Calculated properties

At the r2SCAN meta-GGA level, Cu<sub>2</sub>SrGeS<sub>4</sub> (space group C2, No. 5) shows a rms displacement at 298 K (Sr, a) of 0.111 Å, a rms displacement at 298 K (Sr, b) of 0.127 Å, a rms displacement at 298 K (Sr, c) of 0.119 Å, a rms displacement at 298 K (Cu, a) of 0.167 Å, a rms displacement at 298 K (Cu, b) of 0.119 Å and a rms displacement at 298 K (Cu, c) of 0.142 Å.
According to r2SCAN meta-GGA, VNbBaO<sub>6</sub> (space group P3, No. 143) has a rms displacement at 298 K (Ba, c) of 0.085 Å, a rms displacement at 298 K (Ba, perpendicular to c) of 0.118 Å, a rms displacement at 298 K (Nb, c) of 0.090 Å, a rms displacement at 298 K (Nb, perpendicular to c) of 0.077 Å, a rms displacement at 298 K (V, c) of 0.089 Å and a rms displacement at 298 K (V, perpendicular to c) of 0.081 Å.
At the r2SCAN meta-GGA level, AlGaZnF<sub>6</sub> (space group P312, No. 149) shows a rms displacement at 298 K (F, c) of 0.161 Å and a rms displacement at 298 K (F, perpendicular to c) of 0.135 Å.
At the r2SCAN meta-GGA level, Al<sub>2</sub>MnSeS<sub>3</sub> (space group P1, No. 1) shows a rms displacement at 298 K (Mn, a) of 0.110 Å, a rms displacement at 298 K (Mn, b) of 0.106 Å, a rms displacement at 298 K (Mn, c) of 0.117 Å, a rms displacement at 298 K (Al, a) of 0.101 Å, a rms displacement at 298 K (Al, b) of 0.101 Å and a rms displacement at 298 K (Al, c) of 0.096 Å.
At the r2SCAN meta-GGA level, BaIrO6Ti (space group #149) shows a rms displacement at 298 K (O, c) of 0.104 Å and a rms displacement at 298 K (O, perpendicular to c) of 0.099 Å.
At the r2SCAN meta-GGA level, ZnLi<sub>2</sub>GeSe<sub>4</sub> (space group Pc, No. 7) shows a rms displacement at 298 K (Ge, a) of 0.101 Å, a rms displacement at 298 K (Ge, b) of 0.101 Å, a rms displacement at 298 K (Ge, c) of 0.104 Å, a rms displacement at 298 K (Se, a) of 0.114 Å, a rms displacement at 298 K (Se, b) of 0.121 Å and a rms displacement at 298 K (Se, c) of 0.115 Å.
At the r2SCAN meta-GGA level, Cu<sub>3</sub>TeS<sub>3</sub>Cl (space group R3m, No. 160) shows a rms displacement at 298 K (Cu, c) of 0.141 Å, a rms displacement at 298 K (Cu, perpendicular to c) of 0.154 Å, a rms displacement at 298 K (Te, c) of 0.095 Å, a rms displacement at 298 K (Te, perpendicular to c) of 0.123 Å, a rms displacement at 298 K (S, c) of 0.111 Å and a rms displacement at 298 K (S, perpendicular to c) of 0.110 Å.
According to r2SCAN+rVV10, ordered CdTe<sub>0.5</sub>Se<sub>0.5</sub> (space group R3m, No. 160) has a rms displacement at 298 K (Cd, c) of 0.165 Å, a rms displacement at 298 K (Cd, perpendicular to c) of 0.159 Å, a rms displacement at 298 K (Te, c) of 0.143 Å, a rms displacement at 298 K (Te, perpendicular to c) of 0.148 Å, a rms displacement at 298 K (Se, c) of 0.147 Å and a rms displacement at 298 K (Se, perpendicular to c) of 0.131 Å.
According to r2SCAN+U, Ni2MnTi3(PO4)6 (space group R3) has a rms displacement at 298 K (Ni, c) of 0.070 Å, a rms displacement at 298 K (Ni, perpendicular to c) of 0.087 Å, a rms displacement at 298 K (Mn, c) of 0.077 Å, a rms displacement at 298 K (Mn, perpendicular to c) of 0.083 Å, a rms displacement at 298 K (Ti, c) of 0.063 Å and a rms displacement at 298 K (Ti, perpendicular to c) of 0.067 Å.
At the r2SCAN+rVV10 level, HIO3 (space group P212121) shows a rms displacement at 298 K (O, a) of 0.119 Å, a rms displacement at 298 K (O, b) of 0.114 Å and a rms displacement at 298 K (O, c) of 0.114 Å.
According to r2SCAN+rVV10, cadmium monosulfide (space group R3m, No. 160) has a rms displacement at 298 K (Cd, c) of 0.144 Å, a rms displacement at 298 K (Cd, perpendicular to c) of 0.137 Å, a rms displacement at 298 K (S, c) of 0.128 Å and a rms displacement at 298 K (S, perpendicular to c) of 0.124 Å.
At the r2SCAN meta-GGA level, BaMnPtO6 (space group P312) shows a rms displacement at 298 K (O, c) of 0.103 Å and a rms displacement at 298 K (O, perpendicular to c) of 0.094 Å.
At the r2SCAN meta-GGA level, AgSc(SeO4)2 (space group C2/m) shows a rms displacement at 298 K (Se, a) of 0.107 Å, a rms displacement at 298 K (Se, b) of 0.084 Å, a rms displacement at 298 K (Se, c) of 0.111 Å, a rms displacement at 298 K (O, a) of 0.144 Å, a rms displacement at 298 K (O, b) of 0.132 Å and a rms displacement at 298 K (O, c) of 0.141 Å.
According to r2SCAN meta-GGA, AlBeNa<sub>4</sub>Si<sub>4</sub>O<sub>12</sub>Cl (space group I-4, No. 82) has a rms displacement at 298 K (Na, c) of 0.119 Å, a rms displacement at 298 K (Na, perpendicular to c) of 0.123 Å, a rms displacement at 298 K (Be, c) of 0.080 Å, a rms displacement at 298 K (Be, perpendicular to c) of 0.083 Å, a rms displacement at 298 K (Al, c) of 0.071 Å and a rms displacement at 298 K (Al, perpendicular to c) of 0.077 Å.
At the r2SCAN meta-GGA level, RuBi<sub>2</sub>AgO<sub>8</sub> (space group Cmmm, No. 65) shows a rms displacement at 298 K (Ag, a) of 0.066 Å, a rms displacement at 298 K (Ag, b) of 0.107 Å, a rms displacement at 298 K (Ag, c) of 0.063 Å, a rms displacement at 298 K (Bi, a) of 0.081 Å, a rms displacement at 298 K (Bi, b) of 0.072 Å and a rms displacement at 298 K (Bi, c) of 0.060 Å.
According to r2SCAN meta-GGA, AgZnGaS3 (space group Cm) has a rms displacement at 298 K (Ag, a) of 0.147 Å, a rms displacement at 298 K (Ag, b) of 0.180 Å, a rms displacement at 298 K (Ag, c) of 0.139 Å, a rms displacement at 298 K (Zn, a) of 0.119 Å, a rms displacement at 298 K (Zn, b) of 0.112 Å and a rms displacement at 298 K (Zn, c) of 0.117 Å.
At the r2SCAN+U+rVV10 level, W<sub>6</sub>PCl<sub>17</sub> (space group C2, No. 5) shows a rms displacement at 298 K (Cl, a) of 0.136 Å, a rms displacement at 298 K (Cl, b) of 0.144 Å and a rms displacement at 298 K (Cl, c) of 0.136 Å.
At the r2SCAN+rVV10 level, chalcopyrite lithium indium ditelluride shows a rms displacement at 298 K (Li, c) of 0.178 Å, a rms displacement at 298 K (Li, perpendicular to c) of 0.174 Å, a rms displacement at 298 K (In, c) of 0.134 Å, a rms displacement at 298 K (In, perpendicular to c) of 0.145 Å, a rms displacement at 298 K (Te, c) of 0.141 Å and a rms displacement at 298 K (Te, perpendicular to c) of 0.140 Å.
At the r2SCAN meta-GGA level, CoCu<sub>4</sub>Ge<sub>2</sub>S<sub>7</sub> (space group C2, No. 5) shows a rms displacement at 298 K (Ge, a) of 0.083 Å, a rms displacement at 298 K (Ge, b) of 0.084 Å, a rms displacement at 298 K (Ge, c) of 0.084 Å, a rms displacement at 298 K (S, a) of 0.087 Å, a rms displacement at 298 K (S, b) of 0.089 Å and a rms displacement at 298 K (S, c) of 0.090 Å.
According to r2SCAN+rVV10, SrCl<sub>2</sub>·6H<sub>2</sub>O (space group P321, No. 150) has a rms displacement at 298 K (Cl, c) of 0.172 Å and a rms displacement at 298 K (Cl, perpendicular to c) of 0.144 Å.
According to r2SCAN meta-GGA, SrAg2TiS4 (space group I222) has a rms displacement at 298 K (Ti, a) of 0.114 Å, a rms displacement at 298 K (Ti, b) of 0.114 Å, a rms displacement at 298 K (Ti, c) of 0.110 Å, a rms displacement at 298 K (S, a) of 0.123 Å, a rms displacement at 298 K (S, b) of 0.130 Å and a rms displacement at 298 K (S, c) of 0.143 Å.
According to r2SCAN meta-GGA, IrMgO<sub>4</sub> (space group Pnc2, No. 30) has a rms displacement at 298 K (Mg, a) of 0.067 Å, a rms displacement at 298 K (Mg, b) of 0.077 Å, a rms displacement at 298 K (Mg, c) of 0.073 Å, a rms displacement at 298 K (Ir, a) of 0.049 Å, a rms displacement at 298 K (Ir, b) of 0.050 Å and a rms displacement at 298 K (Ir, c) of 0.047 Å.
At the r2SCAN+rVV10 level, ordered CuAlTe<sub>1.5</sub>Se<sub>0.5</sub> (space group C2, No. 5) shows a rms displacement at 298 K (Cu, a) of 0.126 Å, a rms displacement at 298 K (Cu, b) of 0.128 Å, a rms displacement at 298 K (Cu, c) of 0.129 Å, a rms displacement at 298 K (Al, a) of 0.101 Å, a rms displacement at 298 K (Al, b) of 0.105 Å and a rms displacement at 298 K (Al, c) of 0.103 Å.
According to r2SCAN+U, SrMo3(BO3)4 (space group P1) has a rms displacement at 298 K (Sr, a) of 0.087 Å, a rms displacement at 298 K (Sr, b) of 0.086 Å, a rms displacement at 298 K (Sr, c) of 0.089 Å, a rms displacement at 298 K (Mo, a) of 0.060 Å, a rms displacement at 298 K (Mo, b) of 0.060 Å and a rms displacement at 298 K (Mo, c) of 0.060 Å.